| compound | case | theory | remark | ¹⁷O C_Q [MHz] | quadrupolar asymmetry |
|---|---|---|---|---|---|
| amorphous phase of In-Ga-Zn-O with 1:3:6 cation stoichiometry | O atom (bonded to 2 Ga and 2 Zn; to 1 Ga and 2 Zn without the defect; 2.74 Å from the defect) at an O vacancy with one H 2.5 Å away (charge -1; as H on metal; the missing O was bonded to 1 Ga and 2 Zn; the metals nearest to the vacant site are Zn at 1.3 Å, Ga at 1.7 Å, Ga at 2.8 Å, Zn at 2.9 Å and Zn at 3.4 Å) | r2SCAN | such values missed their lab check; a learned potential made the glass; metals trap two of the electrons, and in HSE06 such forms are almost never as stable as charge +1 | -2.24 | 0.42 |